DFT results

| Crystal | Space group | Theory | Result |
|---|---|---|---|
| InAlSe3 | Cc | HSE | theoretical least direct gap 2.57 eV; theoretical band gap with spin-orbit coupling 2.49 eV |
| CsTi2(PO4)3 | R-3c | HSE | theoretical least direct gap 4.54 eV; density 3.59 g/cm³; energy above competing phases -3 meV/atom |